Within PBEsol on HSE06 geometries, a defect pair of a F-for-O substitution and a F interstitial (F_O–F_i) in monoclinic zirconia (charge +1, spin 1/2, on the O site with 3 Zr at a mean 2.09 Å, about C1 symmetry, nucleus: Zr with 7 O at 2.06 to 2.27 Å, 2.16 Å from the atom with the most spin) (remark: the isotropic part is numerically unsure by about 3 MHz; the isotropic part lacks core polarization) is found to have an isotropic ⁹¹Zr HFCC of 8.22 MHz.